Calculated properties

crystal  space group  functional  largest atom-resolved magnetic moment [μ_B]  J_s [T]  magnitude of the spin polarization at the Fermi level [%]  energy advantage of parallel spin alignment over the best alternative arrangement [meV per magnetic atom]
tetragonal CuCoSe2  I-42d  r2SCAN+rVV10  2.07  0.00  0.00  -5.5